{"compound": "tetragonal GdBi3O6 (gadolinium bismuth oxide)", "space_group": "#111", "method": "r2SCAN+rVV10", "density [g/cm³]": 8.66, "energy above competing phases [meV/atom]": 16, "cohesive energy [eV/atom]": 4.86}